First-principles data

According to unimolecular rate theory on CCSD(T)//PBE0-D3(BJ), gaseous CH3C(CH3)NCHCH2 (10 Pa in a N2 background of 100 Pa) (remark: the same calculation in ωB97M-V missed its lab check on main-group rates; faster routes may be missing) has a log10(k_max / s⁻¹) for total one-step unimolecular decomposition at 100 °C, with k_max an upper bound of -31.3, a log10(k_max / s⁻¹) for total one-step unimolecular decomposition at 200 °C, with k_max an upper bound of -20.5, a log10(k_max / s⁻¹) for total one-step unimolecular decomposition at 300 °C, with k_max an upper bound of -13.5, a log10(k_max / s⁻¹) for total one-step unimolecular decomposition at 400 °C, with k_max an upper bound of -8.6 and a temperature giving an upper bound of 0.01 s⁻¹ on the total first-order rate constant for one-step unimolecular decomposition of 605 °C.
At the unimolecular rate theory on r²SCAN-D4//PBE0-D3(BJ) level, gaseous IrH(PF3)4 (10 Pa in a N2 background of 100 Pa) (remark: the same calculation in ωB97M-V missed its lab check on main-group rates) shows a log10(k_max / s⁻¹) for total one-step unimolecular decomposition at 200 °C, with k_max an upper bound of 0.5.
According to unimolecular rate theory on ωB97M(2)//PBE0-D3(BJ), gaseous cyclo[C(CH2CH3)(SiCl3)CHCHCHCH] (10 Pa in a N2 background of 100 Pa) (remark: the same calculation in ωB97M-V missed its lab check on main-group rates; faster routes may be missing) has a log10(k_max / s⁻¹) for total one-step unimolecular decomposition at 400 °C, with k_max an upper bound of -2.7.